Mg5SSe4 (Immm), pressure: 4 GPa / DFT-PBEsol / lowest ω_opt(Γ) (< 0 if imaginary): 90.07 cm-1 / Tr(κL)/3 at 300 K: 10.09 W/m-K / lattice thermal conductivity (κxx + κyy + κzz)/3 at 300 K with one isotope per element: 10.36 W/m-K
Ga6P2AsSb3 (P3m1), +2.4% [0001] uniaxial strain / PET-MAD-S 1.6 (machine-learned potential) / lowest ω_opt(Γ) (< 0 if imaginary): 34.61 cm-1
LaGaSe2 (P21), pressure: 2 GPa / PET-OMAD-S (machine-learned potential) / lowest ω_opt(Γ) (< 0 if imaginary): 29.88 cm-1
rock salt stannous selenide (Fm-3m), +2.4% [110] uniaxial strain / DFT-PBEsol / lowest ω_opt(Γ) (< 0 if imaginary): 23.22 cm-1
Y2Sc2Se3S (Pm), -3% equibiaxial strain in (001) / DFT-HSE06 / lowest ω_opt(Γ) (< 0 if imaginary): 103.5 cm-1
Zn3V2O8 (P-1) / DFT-r2SCAN / lowest ω_opt(Γ) (< 0 if imaginary): 61.80 cm-1
SnSi3 (R3m), same cell size and shape as GeSi3 / DFT-r2SCAN / lowest ω_opt(Γ) (< 0 if imaginary): 36.02 cm-1
Sc2InC (R-3m) / DFT-r2SCAN / lowest ω_opt(Γ) (< 0 if imaginary): 84.74 cm-1 / phonon contribution to the basal-plane electrical resistivity at 300 K: 14.00 micro-ohm cm / c-axis electron-phonon resistivity at 300 K: 249.0 micro-ohm cm / electron-phonon coupling constant λ: 0.238 / mean free path of electrons at 300 K: 14.19 nm
Nb2PdSi2 (Immm), +0.75% [100] uniaxial strain / DFT-r2SCAN / lowest ω_opt(Γ) (< 0 if imaginary): 110.2 cm-1
Cd2GeS4 (I-4), on the lattice of Cd2GeSe4 / PET-MAD-S 1.6 (machine-learned potential) / lowest ω_opt(Γ) (< 0 if imaginary): 63.57 cm-1
TiAlN2 (I41/amd) / PET-OMat-S (machine-learned potential) / lowest ω_opt(Γ) (< 0 if imaginary): 227.8 cm-1
AcInS2 (P21/m) / DFT-r2SCAN / lowest ω_opt(Γ) (< 0 if imaginary): 46.85 cm-1 / one-third of the trace of the high-frequency dielectric tensor: 8.490 / n∞ (orientational average): 2.914
alpha-anhydrous magnesium chloride (R-3m), +3.6% shear deformation between [1-100] and [11-20] / SevenNet-l3i5+D3(BJ) (machine-learned potential) / lowest ω_opt(Γ) (< 0 if imaginary): 150.2 cm-1
L12 Al3Y (Pm-3m) / PET-MAD-S 1.6 (machine-learned potential) / lowest ω_opt(Γ) (< 0 if imaginary): 154.3 cm-1
Hf2GaN (P63/mmc) / DFT-HSE06 / lowest ω_opt(Γ) (< 0 if imaginary): 59.55 cm-1
BaAu (R-3m), same cell size and shape as BaIr / PET-OMat-S (machine-learned potential) / lowest ω_opt(Γ) (< 0 if imaginary): 54.25 cm-1
SrMg2PAs (P3m1) / DFT-r2SCAN / lowest ω_opt(Γ) (< 0 if imaginary): 116.0 cm-1 / Tr(κL)/3 at 300 K: 6.729 W/m-K / basal-plane (⊥ c) lattice thermal conductivity at T = 300 K: 7.309 W/m-K / lattice thermal conductivity in the c direction at 300 K: 5.567 W/m-K / lattice thermal conductivity (κxx + κyy + κzz)/3 at 300 K with one isotope per element: 6.824 W/m-K
KAuC2 (P42/mmc), +2.4% equibiaxial strain in (001) / DFT-PBEsol / lowest ω_opt(Γ) (< 0 if imaginary): 21.23 cm-1 / one-third of the trace of the high-frequency dielectric tensor: 4.077 / n∞ (orientational average): 2.019 / birefringence n∥ − n⊥ relative to the optic axis: -0.300
CuTi2As3 (P-4m2) / DFT-HSE06 / lowest ω_opt(Γ) (< 0 if imaginary): 84.82 cm-1
TaNb2Au6 (R-3m), pressure: 4 GPa / DFT-PBEsol / lowest ω_opt(Γ) (< 0 if imaginary): 53.89 cm-1
CoNi2 (I4/mmm), +1% equibiaxial strain in (001) / EAM (force field) / lowest ω_opt(Γ) (< 0 if imaginary): 154.1 cm-1
TiRh2Al3 (P4/mmm), +1.5% biaxial strain in the (001) plane / DFT-PBEsol / lowest ω_opt(Γ) (< 0 if imaginary): 113.7 cm-1
MoRuIrO6 (P3m1), -0.5% biaxial strain in the (0001) plane / DFT-PBEsol / lowest ω_opt(Γ) (< 0 if imaginary): 149.3 cm-1
SbSO (I4/mmm) / DFT-HSE06 / lowest ω_opt(Γ) (< 0 if imaginary): -114.9 cm-1
Li4TeSeS4 (C2/m) / DFT-r2SCAN / lowest ω_opt(Γ) (< 0 if imaginary): -134.2 cm-1
NaPt2Se3 (R-3m) / DFT-HSE06 / lowest ω_opt(Γ) (< 0 if imaginary): 59.94 cm-1
SrYGa (I4/mmm) / DFT-HSE06 / lowest ω_opt(Γ) (< 0 if imaginary): 54.44 cm-1
niobium gallium carbide MAX phase / vdW-DF2 / lowest ω_opt(Γ) (< 0 if imaginary): 72.09 cm-1
In5As2Sb3 (Imm2) / DFT-PBEsol / lowest ω_opt(Γ) (< 0 if imaginary): 34.35 cm-1
ScInSe2 (P63/mmc), (0001) biaxial strain, ε∥ = +2%, ε⊥ = 0 / PET-OMat-S (machine-learned potential) / lowest ω_opt(Γ) (< 0 if imaginary): 32.10 cm-1
NaGaGeO4 (I-4) / DFT (LDA) (remark: doubtful: it relaxed to a cell whose proportions differ from the given one's by over 8%) / lowest ω_opt(Γ) (< 0 if imaginary): 131.1 cm-1
Sc2InAlN4 (Pm), -1% [010] uniaxial strain / DFT-r2SCAN / lowest ω_opt(Γ) (< 0 if imaginary): 116.4 cm-1 / one-third of the trace of the high-frequency dielectric tensor: 5.867 / n∞ (orientational average): 2.422